DFT results

[r2SCAN] Ra2PtThO6 (Fm-3m, cubic): electron density of states mass = 4.1 m_e, effective density of conduction states at 300 K = 2.1e+20 per cm³, distance to the next conduction band = 0.00 eV, hole mass = 2.5 m_e, hole density of states mass = 11 m_e, effective density of valence states at 300 K = 8.8e+20 per cm³